DFT results

Within r2SCAN+rVV10, a freestanding anatase (I41/amd) TiO$_2$ (110) slab with 18 cation layers (uncovered surfaces) (remark: not checked against measurements; these methods wrongly put other TiO2 phases below rutile) is found to have an excess energy over the rutile-type (P42/mnm) bulk crystal of 264.0 meV per cation and an energy of the parent bulk crystal relative to bulk rutile (P42/mnm) of -4.3 meV per cation.